compound, symmetry, case, method, remark, result
Ge6NiY2, Pm, -, DFT (PBEsol), -, electronic density of states near the Fermi level (within about 0.4 eV) 0.276 states/eV per atom
Ru4ScSn3, I4/mmm, "tin-site arsenic (site 2 of 2), 1 in 12", DFT (r2SCAN), -, electronic density of states near the Fermi level (within about 0.4 eV) 0.235 states/eV per atom
Cl6K3Y, R-3, "neutral neon at an interstitial site, 30-atom cell", BLYP, "doubtful: the cell, or its vacuum, may be too small for this result", theoretical largest gap near E_F 5.154 eV; theoretical HOMO-LUMO energy gap ΔE_HL 5.154 eV
Ge4Si3Sn, Fmm2, "tin-site indium, 1 in 4", DFT (PBEsol), -, substitutional energy 0.49 eV